DFT results

An oxygen divacancy in ferroelectric orthorhombic HfO2 (charge -1, spin 1/2, on the O site with 4 Hf at a mean 2.18 Å and the O site with 4 Hf at a mean 2.18 Å, about C1 symmetry, nucleus: Hf with 5 O at 2.10 to 2.23 Å, with the most spin) was studied in r²SCAN on HSE06 geometries (remark: hardly checked against measurements for such a metal; this charge is never the stable one; the electron may be partly the host's own; the orbital term is left out, and may be large; the isotropic part lacks core polarization), where its A_iso(¹⁷⁷Hf) equals -19.6 MHz and its b(¹⁷⁷Hf) in A∥ = a + 2b equals -5.29 MHz.